First-principles data

* rhombohedral potassium silver ytterbium chloride (K2AgYbCl6) (space group R-3m, no. 166): r²SCAN+rVV10 me* in the ab plane 4.4 m_e, effective mass of electrons along the crystallographic c axis 19 m_e
* rhombohedral Tl2GeTeO6 (space group R3, no. 146): r²SCAN+rVV10 me* in the ab plane 0.75 m_e, effective mass of electrons along the crystallographic c axis 2.8 m_e